Calculated properties

Q: What does DFT (r2SCAN) give for Sr4Cu4Si7Ge (Cm, monoclinic) (remark: doubtful: this method may have relaxed the cell to another structure than the given one)?
A: The ΔH_mix relative to SrCuSi2 (Cmcm) and SrCuGe2 (Cmcm) is -1.286 meV/atom.

Q: What does BLYP give for Sr4Cu4Si3Ge5 (Cm, monoclinic) (remark: doubtful: it includes the strain energy of another functional's geometry)?
A: The ΔH_mix relative to SrCuSi2 (Cmcm) and SrCuGe2 (Cmcm) is 3.283 meV/atom.